## Ba2AgAuTe2F2 (P-4m2)
HSE06 hybrid DFT results
theoretical smallest direct gap: 1.809 eV
harmonic mean of the directional hole effective masses: 0.485 m₀

## O3-NaScO$_2$ (R$\bar{3}$m)
MVS results
theoretical smallest direct gap: 5.493 eV

## As1 Br2 Cl1 Sr3 (P4/mmm)
HSE06 hybrid DFT results
theoretical smallest direct gap: 2.322 eV

## Al1 B1 N1 P1 (C2/m), 10 GPa
revM06 results
theoretical smallest direct gap: 3.804 eV

## Al4 As1 N2 P1 (Pmm2)
N12-SX results
theoretical smallest direct gap: 0.731 eV
optical transition energy (median): 5.666 eV

## C$_{12}$H$_{18}$Cd$_2$Cl$_4$N$_6$Te$_2$ (P$\bar{1}$)
B1WC results
theoretical smallest direct gap: 2.935 eV

## calcium selenite (CaSeO$_3$) (P2$_1$/c), ε$_{biax}$ = -0.75% in the (010) plane
DFT (PBEsol) results
theoretical smallest direct gap: 4.425 eV

## Ti5SSe9 (P3m1), on the lattice of Hf5SSe9
HSE06+D3(BJ) results
theoretical smallest direct gap: 0.791 eV

## Ag3P11 (Cm), -2% biaxial strain in the (100) plane
PBEsol+D3 results
theoretical smallest direct gap: 1.050 eV

## strontium tungsten oxide (SrWO$_4$) (P2/c)
DFT (PBEsol) results
theoretical smallest direct gap: 3.391 eV

## inverse perovskite Sr$_3$GeO (Pnma)
evGW0@r²SCAN results
remark: doubtful: the k-mesh, or the interpolation on it, may be too coarse
theoretical smallest direct gap: 0.826 eV

## ordered ZnSnAs$_{1.5}$P$_{0.5}$ (C2)
evGW0@r²SCAN results
theoretical smallest direct gap: 0.969 eV